First-principles data

## VNiB (space group Cmcm, No. 63), (111)-oriented surface, non-spin-polarized
r2SCAN results
specific surface energy: 2.83 J/m^2

## Ba6SrPdSn8O24 (space group Pmm2, No. 25)
r²SCANh results
cell volume per atom: 14.0 A^3/atom